First-principles data

TlCrS2 (#166) by r2SCAN → magnetization M 0.75 μB/atom; vs experimental value: TlCrS2 (phase not stated): saturation moment per atom 0.497 μB (powder, 3 K)
YReOs (#156) by r2SCAN → magnetization M 0.00 μB/atom
Fe2AuF3 (#5) by r2SCAN → magnetization M 0.00 μB/atom
CdInS2Cl (#156) by rev-vdW-DF2 → magnetization M 0.00 μB/atom
Mn2Cr5O12 (#2) by r2SCAN+U (remark: the magnetic order is undecided) → magnetization M 0.89 μB/atom
SbAs (antimony arsenide) (#160) by r2SCAN+rVV10 → magnetization M 0.00 μB/atom
Hg2WS2 (P3m1) by r2SCAN+rVV10 → magnetization M 0.00 μB/atom
K2IrBr6 (potassium hexabromoiridate(IV)) (#87) by r2SCAN+rVV10 → magnetization M 0.00 μB/atom
Ta14Re2PdSe2 (#139) by r2SCAN → magnetization M 0.00 μB/atom
FeOsO4 (#18) by r2SCAN+U → magnetization M 0.00 μB/atom
behoite (beryllium hydroxide) by r2SCAN+rVV10 → magnetization M 0.00 μB/atom
Ta2NiP (Pnma) by r2SCAN → magnetization M 0.00 μB/atom
CsCl-type sodium chloride by PBE → magnetization M 0.00 μB/atom
AgCu2NiS4 (#121) by r2SCAN (remark: the magnetic order is undecided) → magnetization M 0.00 μB/atom
MgIn2Se4 (magnesium indium selenide) (#111) by r2SCAN+rVV10 → magnetization M 0.00 μB/atom
HfMn6GaGe5 (#183) by r2SCAN → magnetization M 0.00 μB/atom